MoH(cyclo[CCHCHCHCH])(CO)3 adsorbed on Mo(110)
functional: rev-vdW-DF2
remark: some starts fell apart, so it may be short-lived
maximum C-O bond length within the adsorbate: 1.35 Å
intramolecular Mo–H bond length of the adsorbed species: 2.17 Å

+2 charged peroxide defect (self-trapped holes) in melt-quenched amorphous InGaZnO₄ (3 K/ps), on atoms within a few Å of an O site at the top of the valence band, originally bonded to Ga at 1.82 Å, Zn at 1.98 Å, Zn at 2.02 Å, Zn at 2.11 Å, Fermi level at the conduction band minimum, against the perfect film
functional: r2SCAN meta-GGA
remark: a learned potential made the glass; not checked against measurements, and a related check on crystals missed; one site in one model
E_f (q = +2): 2.83 eV

WN in Pm-3m, dissolved Ni, rich limits set by the pure elements or spontaneous vacancies, ignoring other compounds
functional: optB86b-vdW on r2SCAN geometries
remark: not checked against measurements; this route is in doubt
equilibrium activation energy for diffusion by the interstitial mechanism, relative to its most stable site (W-rich limit): 5.34 eV
equilibrium activation energy for diffusion by the interstitial mechanism, relative to its most stable site (N-rich limit): 5.59 eV

a-SiO₂ functionalized with OH at 4.1 groups/nm², Cl atom (in ClHHfO; bonded to Hf; accepting an H bond from O) of the adsorbed product of the step (O)2HfCl2* + H2O → (O)2HfCl(OH)* + HCl (earlier: HfCl4 binds at O-H and loses Cl as HCl, then the grafted group loses Cl as HCl to another O-H), surface coverage 0.69 nm⁻²
functional: r2SCAN+rVV10
remark: one small patch, and a learned potential made the glass; the surface is metastable, as it has a lower form; the product may have lower forms
Cl–Hf bond length: 2.47 Å
H···acceptor distance of the hydrogen bond accepted from O: 2.12 Å
vertical distance above the highest heavy atom of the adsorbate-free surface: 1.3 Å

hydroxylated anatase TiO₂(001) surface with 4.7 terminal OH per square nanometre, etch step *Ti + *OH + HF(g) + HF(g) → *Ti-F + HF(g) + H2O(g) (HF turning OH into H2O, with a second HF as the proton's relay), lateral cell area of 1.28 nm²
functional: r2SCAN+rVV10
remark: not checked against measurements; other bonds change too
barrier for the reverse step, starting from the adsorbed products: 0.32 eV
overall energy barrier, desorption included (largest energy rise from any state to any later state): 0.93 eV

vapor-phase elimination of atomic F from GeHF to give GeH
functional: ωB97M-V//ωB97X-D3(BJ)
remark: not checked against measurements
bond dissociation energy (BDE) at 0 K: 5.28 eV

hydroxylated (1̄11) face of monoclinic-phase HfO₂ bearing 2.3 terminal and 2.3 bridging OH groups per square nanometer, N atom (in C8H25N4Sn; bonded to 2 C and Sn, and to Hf of the surface; one of 2 alike) of reacted Sn(NMe2)4 (turned into C8H25N4Sn (with H from the slab, on Hf and O)), surface coverage 0.76 nm⁻²
functional: HSE06 ΔSCF on r2SCAN+rVV10 geometries
remark: its lab check passed, but had no case like this; other products may be lower
N 1s BE (vs. E_vac of the adsorbate-free surface, one-point calibration to experiment): 403.46 eV

Si(001)-(2×1):H surface with SB steps of the rebonded type, bare only at the reaction site, reaction SiH2Cl2(g) → SiH2Cl* + Cl* (dissociative adsorption; SiH2Cl goes to the Ge atom and Cl to the Si atom) at two neighbouring rebonded atoms at a step's foot (bare Si and bare Ge), 4.73 nm² slab cell
functional: transition-state theory on HSE06-D3(BJ)//r2SCAN+rVV10
remark: r2SCAN+rVV10 missed its lab check on barriers; a barrierless path may exist
log10 r (r in s⁻¹ per free site), from the gas phase at 1 Torr and 600 °C: 4.3
log10 r (r in s⁻¹ per free site), from the gas phase at 1 Torr and 800 °C: 3.8
log10 r (r in s⁻¹ per free site), from the gas phase at 1 Torr and 1000 °C: 3.6

charge-compensated Sc-doped tetragonal ZrO₂ (P42/nmc) with Sc on 6.25% of cation sites and vacancies on 1.56% of O sites, epitaxial constraint: polar phase (001), biaxial strain -2%, orientation of lowest energy for this phase, 1 SQS, Zr₃₀Sc₂O₆₃
functional: r2SCAN+rVV10
Bader charge of Sc (average): 2.12 e
Bader charge of Zr (average): 2.69 e
Bader charge of O (average): -1.35 e

anatase TiO2 with 1 Zr for Ti in 8 formula units, stress-free, space group P-42m, the ideal anatase cell's axes a ≤ b, single domain at 0 K and fixed strain
functional: DFT-LDA
remark: the same calculation in r2SCAN+rVV10 missed its lab check
Tr(ε_static)/3: 50.4
static dielectric constant along a: 63.1
total (electronic + ionic) dielectric constant along b: 63.1
static relative permittivity along the c axis: 25.1

copper dialuminide in I4/mcm, no. 140, freestanding 2.83-nm-thick (110)-oriented thin film, 27-atomic-layer slab, Al-terminated on both sides, unrelaxed spacing of 0.77 Å to the subsurface Cu layer
functional: RPBE on rescaled r2SCAN geometries
remark: this method missed its lab check on elements' work functions
work function Φ: 4.21 eV

elemental silicon, substitutional Ir atom, defects of charge +1, ignoring scattering from mobile carriers
functional: r2SCAN + T-matrix and Boltzmann transport
remark: this method missed its lab check on dopants that give free carriers; rough, as it's largely extrapolated to long waves
lattice part of the thermal conductivity at 300 K with 1 × 10²¹ defects per cm³: 16.3 W/m-K

alpha-aluminum(III) oxide, H–Ge defect pair (Hᵢ–Ge_Al), minimum-energy configuration at every charge state
functional: HSE06 hybrid DFT
remark: not checked against measurements
(0/1-) thermodynamic transition level above the valence band edge: 5.83 eV
pressure dependence of the (0/-1) level above E_V, d(E_T − E_V)/dP: 37 meV/GPa
∂(E_CBM − ε(0/-1))/∂P: 15 meV/GPa

La,Ga-codoped m-Hf₀.₅Zr₀.₅O₂ (P21/c), 3.12% La and 3.12% Ga per cation site, compensating V_O on 1.56% of O sites, fully relaxed, single Hf₁₅Zr₁₅LaGaO₆₃ SQS
functional: r2SCAN meta-GGA
remark: not checked against measurements
total energy difference with respect to the polar Pca2_1 polymorph: -36.6 meV per formula unit

splitting of surface-bound C₂H₆ into 2 surface-bound CH₃ fragments on aluminum-terminated Al₃Ti(110)
functional: optB88-vdW//rev-vdW-DF2
remark: not checked against measurements
energy of reaction with all species adsorbed separately: 0.46 eV

gas-phase reaction In(tBu)Cl2 → InHCl2 + Me2C=CH2
functional: transition-state theory on PBE0-D3(BJ)
remark: not checked against measurements
log10 of the high-pressure-limit unimolecular rate constant k∞ in s⁻¹ at 200 °C: -10.6
log10 of the high-pressure-limit unimolecular rate constant k∞ in s⁻¹ at 300 °C: -6.5
log10 of the high-pressure-limit unimolecular rate constant k∞ in s⁻¹ at 400 °C: -3.6